{"formula": "gas-phase reaction Si(OCH3)3(CH2CH2CH3) + SiF(OH)(OSiH3)2 → Si(OCH3)2(CH2CH2CH3)(OSiF(OSiH3)2) + CH3OH", "case": "second reactant: a molecular model of a silanol beside a fluoride; surface modeled: silica", "xc": "ωB97M-V//ωB97X-D3(BJ)", "remark": "not checked against measurements", "H(TS) − H(separated reactants) at 298 K on the singlet (S = 0) surface [kJ/mol]": 48.6}
{"formula": "reaction Al(CH3CH(CH2)CH3)(Cp)* → Al(Cp)* + CH3CH(CH2)CH3* on Al-terminated γ-TiAl(110)", "xc": "RPBE//rev-vdW-DF2", "remark": "no saddle, as the path falls straight to the products; the top lies below the separated reactants or products", "energy of the highest point on the proposed path relative to the adsorbed reactant [eV]": -0.07}
{"formula": "a vacancy of N at the 180° domain wall on (10-10) in wurtzite AlN", "case": "the zigzag inversion boundary IDB*, charge +3, one defect per 93 Å² of wall", "xc": "PBEsol on r2SCAN+rVV10 geometries", "remark": "not checked against measurements; uncorrected for its images' field, which can attract the wall", "binding energy between defect and domain wall, E_b > 0 for attraction [eV]": 0.522, "absolute energy difference between the two domains [eV]": 0.000}
{"formula": "a-Ga-Zn-O (cation ratio Ga:Zn = 2:1)", "case": "O atom (neighbours Ga at 1.86 Å (which has 4 O), Ga at 1.86 Å (4 O), Ga at 1.99 Å (4 O); 2.73 Å from the defect) at an O vacancy (charge +1; the missing O was bonded to 2 Ga and 1 Zn; nearest metals Zn at 1.6 Å, Ga at 1.7 Å, Ga at 3.1 Å, Ga at 3.3 Å and Ga at 3.3 Å)", "xc": "r²SCAN", "remark": "not checked against measurements; a learned potential made the glass; this form is never the stable one in HSE06", "contact hyperfine parameter for O-17 [MHz]": -116, "¹⁷O hyperfine coupling A_xx (smallest-magnitude principal value) [MHz]": -107, "intermediate-magnitude principal value of the ¹⁷O hyperfine tensor [MHz]": -107, "oxygen-17 principal hyperfine parameter A of largest magnitude [MHz]": -136}
{"formula": "dissociative (e,2e) reaction of gas-phase ReI leading to I⁺ and atomic Re", "xc": "PBE0-D3(BJ)//ωB97X-D3(BJ)", "remark": "not checked against measurements; includes a large, rough spin-orbit shift; a ground state's spin is unsure", "thermochemical threshold at 0 K [eV]": 12.67}
{"formula": "YMgIn", "sg": "P6̄2m", "case": "r2SCAN lattice parameters and atomic positions", "xc": "LAK", "ballistic conductance per unit area across the (0001) plane [×10¹⁵ S/m²]": 0.134, "ballistic conductance per unit area across the (101̄0) plane [×10¹⁵ S/m²]": 0.0676, "ballistic conductance per unit area across the (112̄0) plane [×10¹⁵ S/m²]": 0.0651, "ballistic conductance per unit area across the (101̄1) plane [×10¹⁵ S/m²]": 0.118}
{"formula": "gas-phase reaction Sb(NEtMe)3 → Sb(NEtMe)2 + NEtMe", "xc": "ωB97M(2)//PBE0-D3(BJ)", "remark": "not checked against measurements", "ΔH_diss(298 K) of the bond [kJ/mol]": 239.1}
{"formula": "corundum-type gallia", "case": "As_Ga center, 1×10²⁰ cm⁻³ of defects in the +2 charge state, neglecting phonon-carrier scattering", "xc": "r2SCAN + T-matrix and Boltzmann transport", "remark": "this method missed its lab check on dopants that give free carriers", "avg. phonon-defect scattering rate (ΔM only, f = 1.5 THz) [ns⁻¹]": 0.0014, "avg. phonon-defect scattering rate (ΔM only, f = 2 THz) [ns⁻¹]": 0.0051, "avg. phonon-defect scattering rate (ΔM only, f = 3 THz) [ns⁻¹]": 0.040, "avg. phonon-defect scattering rate (ΔM only, f = 4 THz) [ns⁻¹]": 0.30, "avg. phonon-defect scattering rate (ΔM only, f = 6 THz) [ns⁻¹]": 0.51, "avg. phonon-defect scattering rate (ΔM only, f = 8 THz) [ns⁻¹]": 0.67}
{"formula": "pair of neutral Sc and Ga atoms in vacuum", "case": "collision treated classically, repulsive wall only, lowest state found, as a function of relative translational energy", "xc": "scalar-relativistic LDA", "remark": "not checked against measurements", "diffusion cross-section Q⁽¹⁾ at E = 100 eV [Å²]": 3.59, "diffusion cross-section Q⁽¹⁾ at E = 300 eV [Å²]": 2.11, "diffusion cross-section Q⁽¹⁾ at E = 1000 eV [Å²]": 1.07, "diffusion cross-section Q⁽¹⁾ at E = 3000 eV [Å²]": 0.543}
{"formula": "NiCl₂ + Si₂H₆ → Ni(SiH₃)₂Cl₂ (gas phase, oxidative addition)", "xc": "PW6B95-D3(BJ)//ωB97X-D3(BJ)", "remark": "the same calculation in ωB97M-V missed its lab check on transition metals' reaction enthalpies", "ΔH_r(T = 298 K) [kJ/mol]": -20.3}
{"formula": "tricarbonyl(1,3-cyclohexadiene)ruthenium adsorbed on α-cristobalite SiO2(101) with 2.4 OSiMe3 and 2.4 OH per nm²", "case": "molecular adsorption, coverage 0.61 nm⁻²", "xc": "ωB97M-V//r2SCAN+rVV10", "remark": "not checked against measurements; distant slab atoms move, so it may depend on the cell's size; one of several forms of this termination", "adsorption energy, negative when adsorption is favourable [eV]": -0.62}
{"formula": "amorphous In-Ga-Zn oxide (In:Ga:Zn = 4:1:1)", "case": "O atom (bonded to 4 In; to 3 In and 1 Zn without the defect; 2.50 Å from the defect) at interstitial H (charge -1; as H on metal; nearest metals Zn at 1.7 Å, In at 2.3 Å, In at 2.4 Å, In at 2.5 Å and In at 3.0 Å)", "xc": "r²SCAN", "remark": "such values missed their lab check; a learned potential made the glass; usually not the lowest form at this charge; includes a lasting rearrangement of the glass", "oxygen-17 quadrupolar coupling C_Q [MHz]": -1.56, "electric-field-gradient (EFG) asymmetry η": 0.36}
{"formula": "InGaZnO₄ (amorphous, quench rate = 270 K/ps)", "case": "O atom (bonded to 2 Ga and 1 Zn; 3.64 Å from the defect) at an O vacancy (charge +2; the missing O was bonded to 1 In and 2 Ga; nearest metals Ga at 2.1 Å, In at 2.2 Å, Ga at 2.4 Å, Zn at 3.0 Å and Ga at 3.0 Å)", "xc": "HSE06 on r2SCAN geometries", "remark": "such values missed their lab check; a learned potential made the glass; includes a lasting rearrangement of the glass", "oxygen-17 quadrupolar coupling C_Q [MHz]": 5.15}
{"formula": "gaseous HfF(NMe2)2", "case": "name: bis(dimethylamido)fluorohafnium", "xc": "ωB97M-V without VV10//ωB97X-D3(BJ)", "remark": "not checked against measurements", "isotropic static electronic polarizability [Å³]": 18.3}
{"formula": "H_i in a-In-Ga-Zn-O (In:Ga:Zn = 1:1:4)", "case": "charge -1, hydroxyl O bonded to Zn at 2.02 and 2.27 Å and In at 2.30 Å, next O at 1.99 Å from H", "xc": "r²SCAN", "remark": "a learned potential made the glass; this method's wavenumbers just missed their lab check", "ω(O-H), harmonic stretch [cm-1]": 3583, "R_O-H [Å]": 0.972, "Bader charge of H [e]": 0.56}
{"formula": "reaction 20 Mo(s) + Mo(CH2CHCH2)Cp(CO)2(g) → 10 Mo2C(s) + MoO2(s) + 5 H2(g)", "xc": "RPBE//rev-vdW-DF2", "remark": "this method missed its lab check, putting depositions too far uphill", "electronic energy of reaction [eV]": -5.31, "Gibbs free energy of reaction at 200 °C and 1 bar partial pressure of each gas [eV]": -8.34, "Gibbs free energy of reaction at 300 °C and 1 bar partial pressure of each gas [eV]": -8.69, "Gibbs free energy of reaction at 400 °C and 1 bar partial pressure of each gas [eV]": -9.06}
{"formula": "TiN", "sg": "Fm-3m", "case": "Au migration by the vacancy mechanism, on N's site, paired with a vacancy of N", "xc": "PBEsol on r2SCAN geometries", "remark": "not checked against measurements", "solute–vacancy binding energy (positive = attractive) [eV]": 0.05}
{"formula": "wurtzite AlN with La on 8.33% of the cation sites, with the dopants filling adjacent basal planes in turn", "case": "stress-free, Al44La4N48 cell", "xc": "r2SCAN+rVV10", "volumetric mass density [g/cm³]": 3.763, "effective polar phonon frequency perpendicular to the c axis [cm-1]": 588, "ω_eff,∥ of the polar phonons (∥ c) [cm-1]": 545}
{"formula": "Mo₂N(001) slab (β phase, Mo/N termination) with Mo(CO)₆ adsorbed", "xc": "RPBE//rev-vdW-DF2", "remark": "the same calculation in rev-vdW-DF2 missed its lab check on binding energies", "free energy of adsorption with harmonic vibrational contributions at 200 °C and 10 Pa [eV]": 0.57, "free energy of adsorption with harmonic vibrational contributions at 300 °C and 10 Pa [eV]": 0.89, "free energy of adsorption with harmonic vibrational contributions at 400 °C and 10 Pa [eV]": 1.21}
{"formula": "MoSi₂(101̄1) surface reaction MoO₂Cl* → MoO₂* + Cl* (hexagonal crystal structure, Si-terminated slab)", "xc": "rev-vdW-DF2", "remark": "this method puts whole depositions too far uphill", "reaction energy with each species adsorbed separately [eV]": -0.09}
{"formula": "Ge-H bond scission by NH₃ in GeH(GeH₃)₂-H (a Ge model cluster) in water", "case": "adduct-free direct pathway, 1 M etchant, 3 added explicit waters", "xc": "ωB97M-V/SMD//B3LYP-D4", "remark": "this method missed its lab check; ωB97M-V's barriers for Ge and SiGe are far above those from measured etch rates", "activation free energy at 25 °C (largest rise from the reactants or any earlier minimum) [kJ/mol]": 174.2, "log10 k (Eyring, per bond, k in s⁻¹, 25 °C, 1 M etchant)": -17.7, "log10 k_Eyring (second order, per bond, k in L mol⁻¹ s⁻¹, dilute limit, 25 °C)": -17.7}
{"formula": "gas-phase reaction CH3CH(CH3)NCHCHNH → CH3CHNCHCHNH + CH3", "xc": "a collision-limit estimate on ωB97M-V//PBE0-D3(BJ) with Lindemann falloff", "remark": "not checked against measurements", "log10(k_max / s⁻¹) at 300 °C in 100 Pa N₂, with k_max an upper bound on the rate constant": -8.1}
{"formula": "a-InGaZnO (In:Ga:Zn = 1:3:2)", "case": "O atom (of a hydroxyl; neighbours Zn at 2.00 Å (which has 4 O), Zn at 2.06 Å (4 O), In at 2.26 Å (5 O); H at 1.000 Å; 1.0 Å from the defect) at interstitial H (charge +1; as a hydroxyl; nearest metals Zn at 2.5 Å, In at 2.5 Å, Ga at 2.5 Å, Zn at 2.6 Å and In at 2.7 Å)", "xc": "LAK with a full core hole on r2SCAN geometries", "remark": "such values missed their lab check; a learned potential made the glass", "defect-induced shift of the same atom's O K-edge onset [eV]": 2.21, "E_centroid(with defect) − E_centroid(without defect) for the same atom's O K-edge absorption [eV]": 1.31}
{"formula": "shorted capacitor of wurtzite Al0.67Sc0.33N (0001) on Pt(111) and under Ti-ended TiN(111)", "case": "8 cation planes thick, ordered alloy with zigzag chains of the rarer cation, fcc Pt and rock-salt TiN strained to fit the film, abrupt single-domain model", "xc": "LDA on r2SCAN+rVV10 geometries", "remark": "not checked against measurements; the top electrode is strained by up to 5.6%; such voltages were far off in lab checks, mostly with the wrong sign", "built-in voltage V_bi (top minus bottom electron barrier, D = 0) [V]": -0.73}
{"formula": "bare Ge(111), with adatoms and rest atoms (2×2)", "case": "etch step NF3(g) → F (on 1 Ge) + NF2 (near the surface, with no covalent bond to it) (NF3 breaking its N-F bond), periodic surface cell, 1.66 nm² in area", "xc": "transition-state theory on r2SCAN+rVV10", "remark": "not checked against measurements; the path was followed in a higher electronic state", "log10(rate/s⁻¹) per free site, from the gas at 1 Torr and 25 °C": -0.1, "log10(rate/s⁻¹) per free site, from the gas at 1 Torr and 250 °C": 1.1, "log10(rate/s⁻¹) per free site, from the gas at 1 Torr and 600 °C": 2.0, "log10(k/s⁻¹) from the adsorbed state at 25 °C": 6.5, "log10(k/s⁻¹) from the adsorbed state at 250 °C": 9.0}
{"formula": "a-In-Zn-O (cation ratio In:Zn = 1:3)", "case": "hydroxyl's O at interstitial H (charge -1; with two electrons trapped on metals)", "xc": "LAK on r2SCAN geometries", "remark": "such values missed their lab check; a learned potential made the glass; most sites may ionize in a larger cell; some sites include a lasting rearrangement of the glass; most sites are probably less stable than at charge +1", "mean absolute nuclear quadrupole coupling constant C_Q of oxygen-17 across 16 sites [MHz]": 5.07, "smallest absolute ¹⁷O quadrupole coupling constant C_Q among 16 sites [MHz]": 2.06, "largest absolute ¹⁷O quadrupole coupling constant C_Q among 16 sites [MHz]": 6.72, "1σ spread in the magnitude of C_Q(¹⁷O) across 16 sites [MHz]": 1.31, "mean magnitude of the ¹⁷O quadrupolar coupling constant C_Q over the 8 sites coordinated by 1 In and 2 Zn [MHz]": 5.02, "size of the quadrupole coupling C_Q of ¹⁷O (mean over the 3 sites where it's bonded to 3 Zn) [MHz]": 4.77}
{"formula": "HfN (hafnium mononitride)", "sg": "Fm3̄m", "case": "Si_Hf center, chemical potentials bounded by the elemental phases or spontaneous vacancy formation, competing compounds not considered", "xc": "optB86b-vdW on r2SCAN geometries", "remark": "not checked against measurements", "heat of solution of bulk silicon at the Hf-rich limit [eV]": 4.38, "heat of solution of bulk silicon at the N-rich limit [eV]": 2.72}
{"formula": "AlSb", "sg": "F-43m", "case": "interstitial B", "xc": "r2SCAN+rVV10 with HSE06 band edges", "remark": "a lower state may be missing; spin-orbit coupling matters here, and is left out; a charge may not be stable", "charge-state transition level (0/1-) referenced to the VBM [eV]": 1.01, "charge-state transition level (0/1-) under the CBM [eV]": 0.75}
{"formula": "amorphous Ta₂O₅ with 4.7 OH/nm²", "case": "reaction O-H* + MoOCl4 → O-MoCl4(OH)*, 1.27 nm² of surface per supercell", "xc": "optB88-vdW//r2SCAN+rVV10", "remark": "not checked against measurements; one patch of a glass that a learned potential made; the slab has a lower form", "final-state energy with products adsorbed, relative to reactants at infinite separation [eV]": -0.92}
{"formula": "rock salt AlN with Y on 41.7% of the cation sites", "case": "stress-free, one quasi-random Al28Y20N48 cell", "xc": "PBEsol", "remark": "not checked against measurements", "cell parameter a [Å]": 4.514}
{"formula": "gaseous WSCl4", "case": "name: tetrachlorosulfidotungsten", "xc": "binary-encounter-Bethe (BEB) theory on Hartree-Fock orbitals with an ωB97M-V threshold", "remark": "not checked against measurements; Hartree-Fock's electronic state may differ from DFT's", "σ_ion (total, electron impact, 100 eV) [Å²]": 18.3, "σ_ion (total, electron impact, 200 eV) [Å²]": 14.3, "σ_ion (total, electron impact, 500 eV) [Å²]": 8.25, "σ_ion (total, electron impact, 1000 eV) [Å²]": 4.96}
{"formula": "the reaction Ru(CH3NC(CH2)NCH3)(Me-amd)(CO)2* → Ru(Me-amd)(CO)2* + CH3NC(CH2)NCH3* on Ru(10-11)", "case": "Me-amd: N,N'-dimethylacetamidinate", "xc": "harmonic transition-state theory on r2SCAN+rVV10//rev-vdW-DF2", "remark": "the same calculation in rev-vdW-DF2 missed its lab check on barriers", "log10 of the rate constant of the forward reaction in s⁻¹ at 200 °C": 6.0, "log10 of the rate constant of the forward reaction in s⁻¹ at 300 °C": 7.3, "log10 of the rate constant of the forward reaction in s⁻¹ at 400 °C": 8.3, "300 °C reverse rate constant per site at unit coverages, log10(k/s⁻¹)": -1.0}